Calculated properties

(11-20) rhombohedral AuSbTe2 surface (R3m, rhombohedral), 8.3 Å slab / PBE / mean nearest-neighbor separation: 2.743 Å / slab thickness d between the centres of the outermost atoms: 8.492 Å / shortest interatomic distance: 2.614 Å
(100) orthorhombic NiCo2Si6 surface (Immm, orthorhombic), 3.8 Å slab / PBEsol / mean nearest-neighbor separation: 2.280 Å / slab thickness d between the centres of the outermost atoms: 2.104 Å / shortest interatomic distance: 2.269 Å
KAlF4 (I-4m2), (100) surface, 18.3 Å film / PBE / mean nearest-neighbor separation: 1.878 Å / slab thickness d between the centres of the outermost atoms: 17.52 Å / shortest interatomic distance: 1.680 Å
cubic K3Sb (Fm-3m), (110) surface, 14.5 Å film / LDA / mean nearest-neighbor separation: 3.431 Å / slab thickness d between the centres of the outermost atoms: 12.46 Å / shortest interatomic distance: 3.286 Å
(110) zinc-blende boron monophosphide surface (F-43m, cubic), 11.3 Å slab / PBE / mean nearest-neighbor separation: 1.938 Å / slab thickness d between the centres of the outermost atoms: 9.917 Å / shortest interatomic distance: 1.896 Å
(110) tetragonal InCr2 surface (I4/mmm, tetragonal), 4.3 Å slab / r²SCAN / mean nearest-neighbor separation: 2.271 Å / slab thickness d between the centres of the outermost atoms: 2.802 Å / shortest interatomic distance: 1.969 Å
Ru2GeSi (P21), (001) surface, 9.5 Å film / PBEsol / mean nearest-neighbor separation: 2.392 Å / slab thickness d between the centres of the outermost atoms: 8.589 Å / shortest interatomic distance: 2.312 Å
(010) orthorhombic InAlSc4N6 surface (Cmmm, orthorhombic), 13.4 Å slab / PBE / mean nearest-neighbor separation: 2.146 Å / slab thickness d between the centres of the outermost atoms: 11.49 Å / shortest interatomic distance: 2.003 Å
(10-10) trigonal CV2 surface (P-3m1, trigonal), 5.0 Å slab / PBEsol / mean nearest-neighbor separation: 1.966 Å / slab thickness d between the centres of the outermost atoms: 3.593 Å / shortest interatomic distance: 1.940 Å
wurtzite MgO (P63mc), (10-10) surface, 11.4 Å film / PBEsol / mean nearest-neighbor separation: 1.934 Å / slab thickness d between the centres of the outermost atoms: 9.396 Å / shortest interatomic distance: 1.887 Å
(11-20) trigonal AlInCO surface (P3m1, trigonal), 3.4 Å slab / PBEsol / mean nearest-neighbor separation: 1.878 Å / slab thickness d between the centres of the outermost atoms: 2.092 Å / shortest interatomic distance: 1.778 Å
(100) orthorhombic ordered Ga0.2Al0.8P surface (Imm2, orthorhombic), 7.7 Å slab / PBEsol / mean nearest-neighbor separation: 2.333 Å / slab thickness d between the centres of the outermost atoms: 6.208 Å / shortest interatomic distance: 2.319 Å
ordered HfSTe0.25Se0.75, atomically thin sheet / r²SCAN / mean nearest-neighbor separation: 2.599 Å / thickness t measured between outermost atomic centres: 3.483 Å / a-axis lattice constant: 7.453 Å / b lattice parameter: 12.89 Å / avg. distance from Se to its 3 NNs: 2.662 Å / avg. distance from Te to its 3 NNs: 2.886 Å
(010) monoclinic ordered Sn0.5Si0.5O2 surface (P21/c, monoclinic), 4.6 Å slab / PBEsol / mean nearest-neighbor separation: 1.764 Å / slab thickness d between the centres of the outermost atoms: 4.183 Å / shortest interatomic distance: 1.692 Å
zinc germanium diarsenide, (110) surface slab, t ≈ 8 Å, outermost As atoms replaced with P / LDA / mean nearest-neighbor separation: 2.343 Å / thickness t measured between outermost atomic centres: 6.377 Å / first-neighbor distance from a substitutional site to the film's host atoms: 2.238 Å
orthorhombic CrVO4 (Cmcm), (110) surface, 4.6 Å film / PBE / mean nearest-neighbor separation: 1.803 Å / slab thickness d between the centres of the outermost atoms: 2.174 Å / shortest interatomic distance: 1.725 Å
trisilicon tetranitride, (0001) surface slab, t ≈ 7 Å, outermost N atoms replaced with P / PBEsol / mean nearest-neighbor separation: 1.713 Å / thickness t measured between outermost atomic centres: 8.091 Å / first-neighbor distance from a substitutional site to the film's host atoms: 2.253 Å
monoclinic TaHfSe2Te2 (Pm, monoclinic), atomically thin sheet, 1-layer slab / PBE+D3(BJ) / mean nearest-neighbor separation: 2.683 Å / thickness t measured between outermost atomic centres: 3.478 Å / a-axis lattice constant: 3.662 Å / b lattice parameter: 6.356 Å
(100) orthorhombic ordered PbS0.6Se0.4 surface (Imm2, orthorhombic), 8.6 Å slab / PBE / mean nearest-neighbor separation: 2.784 Å / slab thickness d between the centres of the outermost atoms: 6.492 Å / shortest interatomic distance: 2.756 Å
(010) monoclinic ordered Ge0.5Si0.5O2 surface (P21/c, monoclinic), 6.6 Å slab / PBE / mean nearest-neighbor separation: 1.772 Å / slab thickness d between the centres of the outermost atoms: 6.254 Å / shortest interatomic distance: 1.714 Å
rhombohedral tungsten(IV) oxide (R3m, rhombohedral), atomically thin sheet, layer count 4 / PBE+D3(BJ) / mean nearest-neighbor separation: 2.052 Å / thickness t measured between outermost atomic centres: 17.61 Å / avg. interlayer spacing: 5.040 Å
BiSbS3 (C2/m), sheet, 1 layer / PBE+D3(BJ) / mean nearest-neighbor separation: 2.561 Å / thickness t measured between outermost atomic centres: 6.739 Å / a-axis lattice constant: 3.836 Å / b lattice parameter: 14.14 Å
TaC, (11-20) film, about 11 Å thick, with Si for the outermost C / PBEsol / mean nearest-neighbor separation: 2.269 Å / thickness t measured between outermost atomic centres: 10.36 Å / first-neighbor distance from a substitutional site to the film's host atoms: 2.695 Å
Ga2SeS (P3m1), sheet, 2 layers / r2SCAN+D3(BJ) / mean nearest-neighbor separation: 2.393 Å / thickness t measured between outermost atomic centres: 12.56 Å / avg. interlayer spacing: 7.899 Å
monoclinic ordered Sn0.75Ge0.25S2 (P2/m, monoclinic), atomically thin sheet, layer count 2 / r2SCAN+D3(BJ) / mean nearest-neighbor separation: 2.500 Å / thickness t measured between outermost atomic centres: 9.005 Å / avg. interlayer spacing: 5.970 Å
(110) cubic CoMoTa2 surface (Fm-3m, cubic), 6.7 Å slab / PBE / mean nearest-neighbor separation: 2.652 Å / slab thickness d between the centres of the outermost atoms: 4.398 Å / shortest interatomic distance: 2.591 Å
(100) tetragonal Ti4O5 surface (I4/m, tetragonal), 10.0 Å slab / PBE / mean nearest-neighbor separation: 2.000 Å / slab thickness d between the centres of the outermost atoms: 9.175 Å / shortest interatomic distance: 1.897 Å
In (Fm-3m), (001) surface, 12.0 Å film / PBE / mean nearest-neighbor separation: 3.371 Å / slab thickness d between the centres of the outermost atoms: 9.603 Å / shortest interatomic distance: 3.371 Å
(11-20) rhombohedral NiPd surface (R-3m, rhombohedral), 9.4 Å slab / PBE / mean nearest-neighbor separation: 2.539 Å / slab thickness d between the centres of the outermost atoms: 8.152 Å / shortest interatomic distance: 2.443 Å
Bi2O2Te (I4/mmm), (101) surface, 7.6 Å film / PBEsol / mean nearest-neighbor separation: 2.362 Å / slab thickness d between the centres of the outermost atoms: 5.866 Å / shortest interatomic distance: 2.164 Å
(101) tetragonal NiRuSi4 surface (P4/mmm, tetragonal), 12.8 Å slab / PBE / mean nearest-neighbor separation: 2.331 Å / slab thickness d between the centres of the outermost atoms: 10.85 Å / shortest interatomic distance: 2.282 Å
(010) monoclinic SnCuAg2 surface (P21/m, monoclinic), 4.5 Å slab / PBEsol / mean nearest-neighbor separation: 2.703 Å / slab thickness d between the centres of the outermost atoms: 2.507 Å / shortest interatomic distance: 2.615 Å